r2SCAN+D3(BJ) run on Y4TaN5 in I4 finished: electronic density of states near the Fermi level (within about 0.2 eV) = 0.234 states/eV per atom
r²SCAN run on NaLiCO3 in P-62m, point defect Cl_O (5-fold site), site fraction 1/18 finished: substitutional energy = 3.67 eV